Q: What does HSE06 with spin-orbit coupling give for Li4BaSrTe4 [P2/m]?
A: The HSE06 direct–fundamental gap difference including SOC is 0.04 eV and the HSE06 band gap reduction due to spin-orbit coupling is 0.29 eV.

Q: What does HSE06 with spin-orbit coupling give for silver gallium telluride [#115]?
A: The HSE06 direct–fundamental gap difference including SOC is 0.00 eV and the HSE06 band gap reduction due to spin-orbit coupling is 0.25 eV.

Task: estimate the HSE06 with spin-orbit coupling result for KThTa2N5 [#123].
Answer: HSE06 direct–fundamental gap difference including SOC 0.32 eV and HSE06 band gap reduction due to spin-orbit coupling 0.02 eV

Task: estimate the HSE06 with spin-orbit coupling result for Rb2TlGaTe4 [#121].
Answer: HSE06 direct–fundamental gap difference including SOC 0.56 eV and HSE06 band gap reduction due to spin-orbit coupling 0.25 eV

Task: estimate the HSE06 with spin-orbit coupling result for Lu6O7S2 [#164].
Answer: HSE06 direct–fundamental gap difference including SOC 0.00 eV and HSE06 band gap reduction due to spin-orbit coupling 0.07 eV

Task: estimate the HSE06 with spin-orbit coupling result for CuSi2P3 [#144].
Answer: HSE06 direct–fundamental gap difference including SOC 0.34 eV and HSE06 band gap reduction due to spin-orbit coupling 0.00 eV

Q: What does HSE06 with spin-orbit coupling give for CaLu2Ag2S5 [#160]?
A: The HSE06 direct–fundamental gap difference including SOC is 0.52 eV and the HSE06 band gap reduction due to spin-orbit coupling is 0.02 eV.

Task: estimate the HSE06 with spin-orbit coupling result for zinc telluride [#181].
Answer: HSE06 direct–fundamental gap difference including SOC 0.03 eV and HSE06 band gap reduction due to spin-orbit coupling 0.16 eV

Task: estimate the HSE06 with spin-orbit coupling result for thallium(I) orthovanadate [#217].
Answer: HSE06 direct–fundamental gap difference including SOC 0.29 eV and HSE06 band gap reduction due to spin-orbit coupling 0.45 eV

Q: What does HSE06 with spin-orbit coupling give for Li2MgSnS4 [P4122]?
A: The HSE06 direct–fundamental gap difference including SOC is 0.19 eV and the HSE06 band gap reduction due to spin-orbit coupling is 0.00 eV.

Q: What does HSE06 with spin-orbit coupling give for InAlPoTe4 [#82]?
A: The HSE06 direct–fundamental gap difference including SOC is 0.31 eV and the HSE06 band gap reduction due to spin-orbit coupling is 0.44 eV.

Task: estimate the HSE06 with spin-orbit coupling result for ZnAlSbTe [#160].
Answer: HSE06 direct–fundamental gap difference including SOC 0.00 eV and HSE06 band gap reduction due to spin-orbit coupling 0.24 eV

Q: What does HSE06 with spin-orbit coupling give for RaCd2As2 [#139]?
A: The HSE06 direct–fundamental gap difference including SOC is 0.00 eV and the HSE06 band gap reduction due to spin-orbit coupling is 0.05 eV.

Task: estimate the HSE06 with spin-orbit coupling result for thallium indium disulfide [#8].
Answer: HSE06 direct–fundamental gap difference including SOC 0.24 eV and HSE06 band gap reduction due to spin-orbit coupling 0.09 eV

Task: estimate the HSE06 with spin-orbit coupling result for ordered Y2GeBr0.5Cl1.5 [#6].
Answer: HSE06 direct–fundamental gap difference including SOC 0.03 eV and HSE06 band gap reduction due to spin-orbit coupling 0.05 eV

Task: estimate the HSE06 with spin-orbit coupling result for potassium hexafluorobismuthate [#148].
Answer: HSE06 direct–fundamental gap difference including SOC 0.00 eV and HSE06 band gap reduction due to spin-orbit coupling -0.04 eV